When NBN on the (0001) surface of ruthenium is calculated with optB88-vdW//rev-vdW-DF2 (remark: the same calculation in rev-vdW-DF2 missed its lab check), the ΔE_form with NH3, BH3 and H2 gases as the energy reference is -1.07 eV.